Simulation summary

Crystal	Symmetry	Method	Modulus of rigidity (G) [GPa]	Young's modulus E [GPa]
hexagonal La₃ZrSb₅	#193	r²SCAN	34	87
rhombohedral PdTiS₂	#166	r²SCAN	30	80
MgCrB4	P6/mmm	r²SCAN	159	366
tetragonal KCdBi	#129	r²SCAN+rVV10	12	31
hexagonal Ti₂Co₃Si	#194	r²SCAN	96	251
Ba2CuO2F2	I4/mmm	r²SCAN	38	100
hexagonal Ti₂PS	#194	PBE	82	204
orthorhombic GdScCu₄	#51	PBE	21.4	58
tetragonal BaRuPdSb₂	#129	r²SCAN	32	82
monoclinic Na₄O(OH)₂	#12	r²SCAN+rVV10	15	40
monoclinic NaLi₂NbO₄	#11	r²SCAN	23	60
cubic CrOs	#221	r²SCAN	75	205